DFT results

Task: estimate the MACE-MPA-0 (machine-learned potential) result for a gallium-on-cobalt substitution in CoFe7 (Im-3m) (1 in 4).
Answer: substitution energy -0.36 eV

Q: What does DFT-LDA give for W substituting for Zr in BaZrAg2Sb4 (P4mm) (1 in 4) (remark: doubtful)?
A: The substitution energy is 4.21 eV.

Task: estimate the DFT (PBEsol) result for a vanadium-on-titanium substitution (site 3 of 3) in Al9Nb3Ti4 (P4/mmm) (1 in 8).
Answer: substitution energy 0.71 eV

Task: estimate the DFT (PBE) result for Zr substituting for Sc in rock-salt ScN (Fm-3m) (1 in 16).
Answer: substitution energy -0.30 eV

Q: What does PET-MAD-S 1.6 (machine-learned potential) give for Sc substituting for Zr in HfZrNbN3 (C2) (1 in 5)?
A: The substitution energy is -1.10 eV.

Task: estimate the AM05 result for a titanium-on-antimony substitution (3-fold site) in a sheet of Sb2S3 (1 in 12) (remark: doubtful: it includes the strain energy of another functional's geometry).
Answer: substitution energy -2.09 eV

Q: What does MACE-MPA-0+D3(BJ) (machine-learned potential) give for a selenium-on-sulfur substitution (site 2 of 4) in SnHfS4 (P3m1) (1 in 16)?
A: The substitution energy is 0.26 eV.

Task: estimate the PET-MAD-S 1.6 (machine-learned potential) result for a rhenium-on-tantalum substitution in TaW2 (P-3m1) (1 in 9).
Answer: substitution energy -0.06 eV

Task: estimate the DFT (PBE) result for a nitrogen-on-oxygen substitution (site 1 of 3) in Ta2O5 (Pbam) (1 in 20) (remark: doubtful: it includes the strain energy of another functional's geometry).
Answer: substitution energy 4.80 eV

Q: What does rVV10 give for an antimony-on-sulfur substitution (site 5 of 6) in SnNbS3Se (Cm) (1 in 18)?
A: The substitution energy is 0.93 eV.

Q: What does DFT-LDA give for Zn substituting for Al in In3AlP4 (R3m) (1 in 4) (remark: doubtful: it includes the strain energy of another functional's geometry)?
A: The substitution energy is 1.31 eV.

Task: estimate the MACE-MPA-0 (machine-learned potential) result for a titanium-on-zirconium substitution in Zr2HCl (P-4m2) (1 in 16) (remark: doubtful: it relaxed to a cell whose proportions differ from the given one's by over 8%).
Answer: substitution energy 0.29 eV